Simulation summary

[r2SCAN] Sr2Mg2Ga15 (R-3m), (0001) surface: specific surface energy = 0.50 J m⁻²
[r2SCAN+rVV10] Ni2GeSi (P21/m), (111) surface, no spin: specific surface energy = 1.84 J m⁻²
[r2SCAN+D4] BiAsSe3 (R3m), (01-18) surface: specific surface energy = 0.28 J m⁻²
[r2SCAN] Hf2CuSi4 (Cmcm), (170) surface: specific surface energy = 1.75 J m⁻²
[r2SCAN+rVV10] Zr2Al3 (Fdd2), (100) surface: specific surface energy = 2.05 J m⁻²
[r2SCAN] Ba11Sr4AgO16 (I4/mmm), (100) surface: specific surface energy = 0.41 J m⁻²
[r2SCAN] VMo (Cmmm), (010) surface: specific surface energy = 2.86 J m⁻²
[r2SCAN] Li2Ag5Cd (Pbam), (201) surface: specific surface energy = 0.80 J m⁻²
[r2SCAN] Nb2MoB2 (P4/mbm), (110) surface: specific surface energy = 3.53 J m⁻²
[r2SCAN] La2Cu2Ag (Cmmm), (010) surface: specific surface energy = 0.86 J m⁻²
[r2SCAN] Ba3GeO4 (Pmn21), (010) surface: specific surface energy = 0.45 J m⁻²
[r2SCAN+rVV10] LaPb2Bi2 (Cmcm), (010) surface: specific surface energy = 0.47 J m⁻²
[r2SCAN+rVV10] Rb2KGdI6 (C2), (021) surface: specific surface energy = 0.18 J m⁻²
[r2SCAN] Mg18Zn17SnSe18S18 (P3m1), (11-20) surface: specific surface energy = 0.49 J m⁻²
[r2SCAN] Sc2RuZn3 (R-3m), (10-11) surface: specific surface energy = 1.59 J m⁻²
[r2SCAN] Ba4SbCl5 (Pmn21), (012) surface (remark: perhaps lowered by a distortion): specific surface energy = 0.37 J m⁻²
[r2SCAN] TbTh3 (Pm-3m), (110) surface: specific surface energy = 1.18 J m⁻²
[r2SCAN] Pd3Se2 (R32), (01-12) surface: specific surface energy = 0.75 J m⁻²
[r2SCAN] Mg3Al4Rh(HPO4)4(PO4)4·8H2O (P1), (001) surface (remark: may be polar): specific surface energy = 0.66 J m⁻²
[LDA] InAl2N3 (Cmc21), (110) surface: specific surface energy = 2.15 J m⁻²
[r2SCAN] SrRh2O4 (Pmmn), (021) surface (remark: may be polar): specific surface energy = 1.54 J m⁻²
[r2SCAN] Th2ScGa2 (P4/mbm), (100) surface: specific surface energy = 1.46 J m⁻²
[r2SCAN+rVV10] Cd3Te2Se (Cc), (101) surface: specific surface energy = 0.40 J m⁻²
[r2SCAN] SmCuCd (P-62m), (21-31) surface: specific surface energy = 1.18 J m⁻²
[r2SCAN] TiZn2Ga (P4/mmm), (112) surface: specific surface energy = 1.77 J m⁻²
[r2SCAN] NbV2 (Fd-3m), (111) surface: specific surface energy = 2.73 J m⁻²
[r2SCAN] SrRuO3 (Pnma), (100) surface: specific surface energy = 1.34 J m⁻²
[PBEsol] B2 ScIr (Pm-3m), (111) surface: specific surface energy = 2.35 J m⁻²
[r2SCAN] D019 Fe3Ga (P63/mmc), (21-30) surface: specific surface energy = 1.96 J m⁻²
[r2SCAN+rVV10] MgGeBr4 (P2/m), (10-1) surface: specific surface energy = 0.17 J m⁻²
[r2SCAN+rVV10] smirnite (Bi2O2(TeO3)), (100) surface: specific surface energy = 0.31 J m⁻²
[r2SCAN] Hf3V2Ge3 (P63/mcm), (10-10) surface: specific surface energy = 1.87 J m⁻²